Calculated properties

According to r2SCAN+rVV10 on rescaled r2SCAN geometries, the bound S–vacancy pair, with the vacancy on the N site, in Ti2N (P4_2/mnm, tetragonal) (S next to 6 Ti) (remark: not checked against measurements; the lowest interstitial has a host atom off its site, which may take a high barrier to reach; in the undisturbed crystal it would dissolve less, bind to vacancies more strongly and perhaps move faster) has a vacancy trapping energy of interstitial sulfur neglecting zero-point energy (positive when trapping is favorable) of 1.94 eV and a vacancy trap binding energy for the sulfur interstitial (attraction positive, r2SCAN ZPVE included) of 1.93 eV. At the r2SCAN level, the bound S–vacancy pair, with the vacancy on the Si site, in IrSi (Pnma, orthorhombic) (S next to 6 Ir and 2 Si) (remark: not checked against measurements) shows a vacancy trapping energy of interstitial sulfur neglecting zero-point energy (positive when trapping is favorable) of 4.52 eV and a vacancy trapping energy of interstitial sulfur with zero-point correction (positive when trapping is favorable) of 4.55 eV. At the PBEsol on rescaled r2SCAN geometries level, S trapped at a vacancy of Si in MoSi2 (I4/mmm) (S next to 5 Mo and 9 Si) (remark: not checked against measurements) shows a vacancy trapping energy of interstitial sulfur neglecting zero-point energy (positive when trapping is favorable) of 7.26 eV and a vacancy trap binding energy for the sulfur interstitial (attraction positive, r2SCAN ZPVE included) of 7.28 eV. According to RPBE on rescaled r2SCAN geometries, the bound S–vacancy pair, with the vacancy on the Si site, in VSi2 (P6_222, hexagonal) (S next to 5 V and 7 Si) (remark: not checked against measurements) has a vacancy trapping energy of interstitial sulfur neglecting zero-point energy (positive when trapping is favorable) of 6.41 eV and a vacancy trap binding energy for the sulfur interstitial (attraction positive, r2SCAN ZPVE included) of 6.42 eV.